Q: What does r²SCAN+rVV10 give for a C atom (bonded to 3 H and Zn) of intact adsorbed ZnMe2 on HfO2(-111) (monoclinic, hydroxylated, 2.3 terminal OH nm⁻² + 2.3 bridging OH nm⁻²) (coverage 0.76 × 10¹⁴ cm⁻²)?
A: The shortest C–H bond length is 1.09 Å, the distance from C to its farthest bonded H neighbor is 1.10 Å, the interatomic distance between bonded C and Zn atoms is 1.95 Å and the vertical distance above the highest heavy atom of the adsorbate-free surface is 1.2 Å.

Task: estimate the ωB97M-V/SMD//B3LYP-D4 with 12 explicit outer waters result for the aqueous ligand substitution [MoO2(C6H5O2)2] + C6H6O2 → [MoO(C6H4O2)(C6H5O2)2] + H2O (ligand, in any protonation state: catecholate) (remark: not checked against measurements, and ωB97M-V/SMD's mean absolute error on binding constants is 2.5 log units).
Answer: log K value for the reaction at 25 °C -8.7 and Δ_rG° at 25 °C 49.8 kJ/mol

Task: estimate the LAK on r²SCAN geometries result for MgZnO2 (Pmc21) with Si on 6.25% of the Zn sites (1.3×10²¹ cm⁻³) (ordered alloy, periodic array of neutral dopants, at the undoped r2SCAN lattice, no spin-orbit coupling) (remark: not checked against measurements).
Answer: Fermi energy E_F above the conduction-band minimum (CBM) 1.528 eV

Task: estimate the r²SCAN result for Sb on C's site in HfC (Fm-3m) (rich limits set by the pure elements or spontaneous vacancies, ignoring other compounds) (remark: not checked against measurements).
Answer: solution energy of Sb under Hf-rich conditions, relative to bulk Sb 4.83 eV and solution energy of Sb under C-rich conditions, relative to bulk Sb 6.28 eV

Task: estimate the r²SCAN result for substitutional Sb on the Si site at the Si-terminated CoSi2(111)/Ti(0001) coincidence interface (one solute atom per 0.86 nm², with Ti strained -2.2% and -2.2% to fit a 7:12 surface-cell match at 10.9° rotation) (remark: this method missed its lab check; an idealized interface, with no sites tried inside the Ti; the partner has distorted; the fracture surfaces are metastable; the host has moments that may be an artifact; the interface was relaxed in a higher electronic state; the conductor would break within itself first).
Answer: Rice-Wang change in cleavage work per impurity atom (negative when embrittling), impurity left on the CoSi2 side of the cleaved interface -1.82 eV and change in interfacial work of separation ΔW_sep per area, solute on the CoSi2 side after fracture -0.34 J/m²

Task: estimate the ωB97M-V//ωB97X-D3(BJ) result for the gas-phase dissociative electron attachment e⁻ + SbMe2(tBu) → SbMe2 + tBu⁻ (remark: not checked against measurements).
Answer: thermodynamic threshold (T = 0 K) 2.29 eV

Q: What does HSE06 on r²SCAN geometries give for a Ga atom (bonded to 4 O; 3.65 Å from the defect) at an O vacancy (charge 0; the missing O was bonded to 2 Ga and 1 Zn; nearest metals Ga at 1.2 Å, Ga at 1.6 Å, Zn at 2.5 Å, Ga at 3.1 Å and Ga at 3.3 Å) in amorphous Ga-Zn-O with Ga:Zn = 5:1 (remark: such values missed their lab check; a learned potential made the glass)?
A: The C_Q (e²qQ/h) of ⁷¹Ga is -23.2 MHz.

Task: estimate the r²SCAN result for the (F_O–Al_La) defect complex in hexagonal La2O3 (charge +1, at a 6-fold site of O, Cs symmetry, local vibrational mode: the 3rd highest of 4, mostly of atoms other than the defect's Al and F) (remark: its lab check passed, but had no case like this).
Answer: harmonic wavenumber ν̃ 657 cm⁻¹, harmonic frequency calculated in the 70-atom host supercell with one k-point 663 cm⁻¹ and ¹⁸O-labelled mode wavenumber in the harmonic approximation (label replacing one ¹⁶O at 1.81 Å from the Al of the defect) 644 cm⁻¹